At the GGA-PBEsol level, a single Ru adatom on Mo(100) (remark: a lower site may have been missed) shows an adatom–Mo bond length (shortest) at the most stable site of 2.53 angstrom, a perpendicular height over the clean surface's highest atom, in the most favorable site of 1.31 angstrom, a Bader charge q in the most favorable site of -0.73 e and an unsigned Hirshfeld spin moment of the adatom in its ground-state adsorption site of 0.00 μ_B.